Calculated properties

An In atom (bonded to 7 O; 3.61 Å from the defect) at interstitial H (charge -1; as H on metal; nearest metals Ga at 1.7 Å, In at 2.2 Å, In at 2.8 Å, Ga at 2.9 Å and Ga at 3.1 Å) in amorphous In-Ga oxide (In:Ga = 2:1) was studied in LAK on r²SCAN geometries (remark: such values missed their lab check, which had only other elements; a learned potential made the glass; the structure isn't a minimum in HSE06; usually not the lowest form at this charge), where its ¹¹⁵In nuclear quadrupole coupling constant (C_Q) equals -235 MHz.

An In atom (bonded to 5 O; 3.00 Å from the defect) at an O vacancy (charge +2; the missing O was bonded to 3 In and 1 Zn; nearest metals Zn at 2.1 Å, In at 2.4 Å, In at 2.5 Å, In at 3.0 Å and Zn at 3.7 Å) in amorphous In-Zn oxide (In:Zn = 2:1) was studied in LAK on r²SCAN geometries (remark: such values missed their lab check, which had only other elements; a learned potential made the glass; includes a lasting rearrangement of the glass), where its ¹¹⁵In nuclear quadrupole coupling constant (C_Q) equals -307 MHz.